Simulation summary

telluronevskite (Bi3TeSe2)
functional: DFT-LDA
remark: doubtful: it includes the strain energy of another functional's geometry
formation energy: -0.2 eV per atom

SbTaBi2I2 (#187)
functional: optB88-vdW
density of states within about 0.2 eV of the Fermi level: 0.747 states/eV per atom

2H delafossite AuAlO2
functional: GGA-PBEsol
static dielectric constant: 13

sodium bismuth disulfide (NaBiS2) (#166), -0.8% (0001) biaxial strain
functional: GGA-PBEsol
remark: doubtful
hole mass (harmonic mean over directions): 1.197 m_e